Simulation summary

CsLiTeBr4Cl2 in C2 was studied in HSE12 (remark: doubtful: it includes the strain energy of another functional's geometry), where its mixing enthalpy with respect to P312 CsLiTeCl6 and P312 CsLiTeBr6 equals -0.258 meV/atom.